Computed values

With TASK on r²SCAN+rVV10 geometries, we obtain for the W/o-Hf0.5Zr0.5O2/W stack in short circuit ((001)-oriented Pca2_1 film, (110)-oriented metal) (8 cation planes thick, ordered alloy, bcc W strained to fit the film, abrupt single-domain model, polarization counted from cubic fluorite, with W in place of all the outermost cations and 1 O added for each outermost cation at its top interface, polarized away from the top interface) (remark: not checked against measurements; the film became distorted at an interface) an internal electric field along the film normal (positive along the polarization) of -3.0 MV/cm.